According to RPBE on r²SCAN geometries, vanadium in place of an molybdenum atom in amorphous MoN (sample mean, one value per site) (remark: not checked against measurements; a learned potential made the glass; only 2 sites gave a value; sites were chosen for an easy hop of the host's atom) has an energy gained on bringing a Mo vacancy from far away to a neighbouring site of -0.08 eV and an activation energy offset from molybdenum self-diffusion by vacancy hopping (migration energy difference minus vacancy binding energy) of -0.12 eV.
At the PBEsol on r²SCAN geometries level, Li on Mo's site in amorphous Mo2C (mean over sites) (remark: not checked against measurements; a learned potential made the glass; only 1 site gave a value; sites were chosen for an easy hop of the host's atom) shows an energy gained on bringing a Mo vacancy from far away to a neighbouring site of 0.38 eV, a migration barrier into a neighboring Mo vacancy of 0.11 eV and an activation energy offset from molybdenum self-diffusion by vacancy hopping (migration energy difference minus vacancy binding energy) of -0.95 eV.